Simulation summary

crystal; symmetry; case; theory; result; lab value
rock-salt potassium fluoride; -; (001) biaxial strain, ε = +3%; r2SCAN; calculated smallest valence-to-conduction band gap at the same k-point 6.610 eV; unstrained KF (Fm-3m): band gap = 10.9 eV
Na (sodium); Im-3m, #229; P = 4 GPa; LDA; "C44 11.03 GPa; ν (Hill average) 0.397"; "Na (bcc, Im-3m) at ambient pressure: Poisson's ratio = 0.32 (polycrystal, derived from measured elastic moduli); Na (cubic, Im-3m) at ambient pressure: C44 = 4.19 GPa (single crystal, 299 K)"